DFT results

We ran RPBE on r2SCAN geometries on rhodium diffusion via vacancies in titanium nitride (TiN) (space group Fm-3m) (N-substitutional, in a pair with V_N, rich limits at Δμ<sub>i</sub> = 0 or zero vacancy formation energy, whichever is reached first, without other compounds) (remark: the same calculation in r2SCAN missed its lab check; diffusion in real samples may be far faster) and found that its activation energy of diffusion with equilibrium vacancies (Ti-rich) is 2.94 eV and its activation energy of diffusion with equilibrium vacancies (N-rich) is 4.71 eV.

We ran ωB97X-D3(BJ) on the activated complex in the gas-phase protolytic reaction between Ta(CH<sub>3</sub>O)Br<sub>4</sub> and CH<sub>3</sub>OH that yields Ta(CH<sub>3</sub>O)<sub>2</sub>Br<sub>3</sub> and HBr (S = 0 pathway) and found that its Ta-Br distance (breaking bond) is 2.92 Å, its Ta-Br Mayer bond order (breaking bond) is 0.41, its H-O distance (breaking bond) is 1.52 Å, its H-O Mayer bond order (breaking bond) is 0.15, its Ta-O distance (forming bond) is 1.97 Å and its Ta-O Mayer bond order (forming bond) is 0.88.

When a C atom (in C4H10AlO; bonded to H, O and 2 C) of the adsorbed product of the step Ge-H* + AlMe2(OiPr) → Ge-AlMe(OiPr)* + CH4 on Ge(100)-(2×1), with one H on each dimer atom (coverage 0.78 per nm²) is calculated with PBEsol ΔSCF on r2SCAN+rVV10 geometries (remark: not checked against measurements; the product may have lower forms), the core-level C 1s binding-energy shift (relative to C bonded to H, O and 2 C in gaseous AlMe2(OiPr)) is -1.09 eV.

When an In atom (bonded to 5 O; 3.03 Å from the defect) at interstitial H (charge -1; as a hydroxyl; nearest metals Zn at 2.3 Å, In at 2.6 Å, In at 2.6 Å, Zn at 2.9 Å and In at 3.0 Å) in amorphous mixed oxide of indium, gallium and zinc in the atomic proportions 4:1:1 is calculated with r2SCAN (remark: such values missed their lab check, which had only other elements; a learned potential made the glass; it may ionize in a larger cell; metals trap two of the electrons, and in HSE06 such forms are almost never as stable as charge +1), the quadrupole coupling C_Q of ¹¹⁵In is 412 MHz and the field-gradient asymmetry η is 0.24.

When a Sb<sub>Zn</sub> center in zinc oxide (ZnO) (net magnetization 1 μB (q = +2), 0 μB (q = +1)) is calculated with DD-r2SCAN + one-dimensional multiphonon theory with HSE06 coupling (remark: one charge is never the lowest (negative U); such values missed their lab check badly, and real capture can be far faster), the direct multiphonon capture cross-section at 300 K (electron capture at charge +2) is 1.8e-14 cm² and the direct multiphonon capture cross-section at 300 K (hole capture at charge +1) is 1.7e-22 cm².

When the reaction HN(CH3)2* → N(CH3)2* + H* on Ni/Si-terminated NiSi(010) (axes b < a < c) is calculated with harmonic transition-state theory on optB88-vdW//rev-vdW-DF2 (remark: the same calculation in rev-vdW-DF2 missed its lab check on barriers), the log10 of the forward rate constant in s⁻¹ (200 °C) is 8.4, the log10 of the forward rate constant in s⁻¹ (300 °C) is 9.2, the log10 of the forward rate constant in s⁻¹ (400 °C) is 9.7, the log10 of the backward rate constant in s⁻¹ (300 °C, per site at unit coverages) is 6.2 and the log10 of the reaction probability per collision from the gas (300 °C) is 0.0.

When an O atom (bonded to 3 Zn at 1.86 to 1.87 Å) in amorphous ternary oxide containing gallium and zinc in a mole ratio of 1 to 2 (quenched structure 3, no defects) is calculated with r2SCAN (remark: such values missed their lab check; a learned potential made the glass), the quadrupole coupling C_Q of ¹⁷O is 3.95 MHz and the field-gradient asymmetry η is 0.32.

We ran optB88-vdW//rev-vdW-DF2 on C2H4 adsorbed on Ir(211) precovered with 4.4 CO per nm² (1.82 nm² cell) (remark: the same calculation in rev-vdW-DF2 missed its lab check on clean surfaces) and found that its adsorption energy (negative if bound) is -1.68 eV.